DFT results

the reaction AsHI⁺(g) → AsH⁺(g) + I(g) was studied in ωB97M-V//ωB97X-D3(BJ) (remark: not checked against measurements), where its ΔE_diss(0 K) equals 2.90 eV.
the gas-phase dissociation Y(MeCp)3⁻ → Y(MeCp)2⁻ + MeCp was studied in ωB97M-V//ωB97X-D3(BJ) (remark: not checked against measurements; spin-contaminated; more diffuse functions might bind the anion more), where its ΔE_diss(0 K) equals 4.01 eV.
Within ωB97M-V//ωB97X-D3(BJ), the gas-phase dissociation AlCl(NHtBu)⁻ → Al(NHtBu) + Cl⁻ (remark: not checked against measurements) is found to have a ΔE_diss(0 K) of 1.44 eV.
Within ωB97M-V//ωB97X-D3(BJ), the gas-phase dissociation RhCp(C2Me2)(CO)⁺ → RhCp(C2Me2)⁺ + CO (C2Me2: 2-butyne) (remark: not checked against measurements) is found to have a ΔE_diss(0 K) of 1.40 eV.
the gas-phase dissociation BHBr⁻ → BBr⁻ + H was studied in ωB97M-V//ωB97X-D3(BJ) (remark: not checked against measurements), where its ΔE_diss(0 K) equals 3.50 eV.
Within ωB97M-V//ωB97X-D3(BJ), the reaction TeOCl⁺(g) → TeCl⁺(g) + O(g) (remark: not checked against measurements) is found to have a ΔE_diss(0 K) of 3.14 eV.
Within ωB97M-V//ωB97X-D3(BJ), cleavage of free TiCl3(NC4H8)⁺ into TiCl3 and NC4H8 with the charge remaining on TiCl3 (ligand: pyrrolidino) (remark: not checked against measurements; the ion is at best metastable) is found to have a ΔE_diss(0 K) of 3.62 eV.
Cl⁺ formation from TeCl⁺ by Te loss in the gas phase was studied in ωB97M-V//ωB97X-D3(BJ) (remark: not checked against measurements), where its ΔE_diss(0 K) equals 6.76 eV.
the dissociation of SnCl2I2⁻ into SnClI2 and Cl⁻ in the gas phase was studied in ωB97M-V//ωB97X-D3(BJ) (remark: not checked against measurements), where its ΔE_diss(0 K) equals 2.58 eV.
Within ωB97M-V//ωB97X-D3(BJ), the gas-phase unimolecular decomposition of the RuOBr2 cation to RuOBr + Br⁺ (remark: not checked against measurements; a ground state's spin is unsure) is found to have a ΔE_diss(0 K) of 4.96 eV.
Within ωB97M-V//ωB97X-D3(BJ), the gas-phase dissociation SeH(OMe)⁻ → Se(OMe) + H⁻ (remark: not checked against measurements) is found to have a ΔE_diss(0 K) of 2.70 eV.
Within ωB97M-V//ωB97X-D3(BJ), the gas-phase dissociation PhEt⁺ → Ph + C2H5⁺ (parent molecule: ethylbenzene) (remark: not checked against measurements) is found to have a ΔE_diss(0 K) of 3.77 eV.
Within ωB97M-V//ωB97X-D3(BJ), the gas-phase dissociation nHexNH2⁺ → NH2CH2CH2CH2CH2⁺ (rearranged) + C2H5 (parent molecule: hexylamine) (remark: not checked against measurements) is found to have a ΔE_diss(0 K) of 0.30 eV.
Within ωB97M-V//ωB97X-D3(BJ), the gas-phase dissociation SbF3⁺ → SbF2⁺ + F (remark: not checked against measurements) is found to have a ΔE_diss(0 K) of 1.58 eV.
Within ωB97M-V//ωB97X-D3(BJ), the gas-phase dissociation NbOF⁺ → NbO + F⁺ (remark: not checked against measurements) is found to have a ΔE_diss(0 K) of 15.37 eV.
Within ωB97M-V//ωB97X-D3(BJ), WF2(NH2)⁻(g) → WF(NH2)⁻(g) + F(g) (remark: not checked against measurements) is found to have a ΔE_diss(0 K) of 5.61 eV.